Simulation summary

## Z-phase CrTaN (P4/nmm, #129), -0.75% (001) biaxial strain
AM05 results
calculated electronic band gap: 0.00 eV